Computed values

rev-vdW-DF2 gives adsorbed Al(C₂H₅)₂F on Al/Co-terminated CoAl(110) (remark: some starts fell apart, so it may be short-lived) a minimum adsorbate–surface Al–Co distance of 2.42 angstrom, a shortest Al-Al bond length at the adsorbate/surface interface of 2.69 angstrom, a minimum adsorbate–surface C–Co distance of 2.17 angstrom, a minimum adsorbate–surface F–Al distance of 1.93 angstrom, a longest Al-C bond length in the adsorbate of 2.25 angstrom and a d(C–C) in the adsorbate of 1.54 angstrom.